Simulation summary

* an O vacancy with added 2 F near the interface of amorphous Al2O3 on amorphous InGaZn4O7, 2.2 Å into the amorphous InGaZn4O7 from interface 1: HSE06 (remark: one site in one model; a lower structure may be missing; not checked against measurements) F binding energy, positive when bound, referenced to 2 separate F_i 7.0 Å into a-InGaZn4O7, EF at the VBM of a-InGaZn4O7 1.79 eV, Eb (positive = bound) vs. 2 isolated interstitial F atoms 7.0 Å into a-InGaZn4O7, EF at midgap of a-InGaZn4O7 1.79 eV